DFT results

compound & case & theory & outward normal displacement of H at t = 2.13 fs [Å] & outward normal displacement of H at t = 4.94 fs [Å] & outward normal displacement of H at t = 9.17 fs [Å] & outward normal displacement of H at t = 15.22 fs [Å] \\
\hline
initially clean asymmetric-dimer Si(100)-p(2×2) with HCl added to a coverage of 3.4 × 10¹⁴ cm⁻² & recoil ejection of H from the surface, H atom 0.52 Å below the topmost atom, with 1 H-Si bond to the surface, 3.722 eV recoil along the outward surface normal, 1.18 nm² cell, 0 K, single trajectory & r²SCAN molecular dynamics & 0.53 & 1.05 & 1.56 & 2.05 \\